First-principles data

HSEsol gives tetragonal AgZn2InTe4 [I-42m] a magnetic moment per atom of 0.00 μ_B/atom.
r²SCAN+D4 gives hexagonal GST147 [P-3m1] a rigidity modulus of 21 GPa and a Young's modulus (Y) of 52 GPa.
DFT-r2SCAN predicts that orthorhombic VCr2B4 [Immm] has a crystallographic density Dx of 5.76 g/cm³, a decomposition energy ΔEd (compound minus competing phases) of 4 meV atom⁻¹, an energy of cohesion of 5.78 eV per atom and a total DOS at the Fermi energy of 0.60 per eV per atom.
r²SCAN+rVV10 predicts that the (110) surface of TiSnO4 [P-421m] has an ionization potential (IP) of 7.95 eV.
an optimally tuned hybrid predicts that NdCuS2 [P21/c] (remark: 4f levels left out) has a calculated band-gap energy of 2.29 eV.
HSE06, as a correction to r²SCAN+rVV10 gives a (101) slab of monoclinic BiScO4 [P2/c] (remark: about 1.3 eV less on a face of like energy) a HSE06 ionisation potential (IP) of 8.00 eV and an electron affinity χ calculated with HSE06 of 5.40 eV.
r²SCAN+rVV10 gives a (103) slab of orthorhombic Ho3GeSe2 [Immm] a WF of 3.09 eV.
DFT-r2SCAN gives triclinic AgBi3Ta12O36 [P1] a B0 of 90 GPa.
DFT-r2SCAN gives tetragonal VFe6Ge [P4/mmm] a formation energy of the most stable exchange antisite pair of -0.23 eV.
r²SCAN+U gives monoclinic SrCa3V4(PO4)8 [C2/m] a highest magnetic moment on any atom of 0.81 μ_B, a saturation magnetization of 0.00 T and an energy gain of the FM state over the most stable alternative spin configuration of -2 meV per magnetic atom.
the study of a defect (r²SCAN, against HSE06's band edges) gives the point defect As_Zr in polar orthorhombic zirconium oxide a defect formation energy for a midgap Fermi level, minimized over the allowed atomic chemical potentials of 1.17 eV and a defect formation energy E_f (most stable site, EF at mid-gap, growth conditions favoring the defect) of 1.17 eV.
DFT-r2SCAN predicts that Ca7ZnTa32O88 [C2] has a volume per atom of 12.9 A^3/atom.